With r²SCAN, we obtain for a neutral Si vacancy in Ge7Si (Pm) (32-atom cell) a mean radial displacement of the defect's first coordination shell (positive outward) of -0.261 angstrom and a greatest distance moved by any host atom of 0.346 angstrom.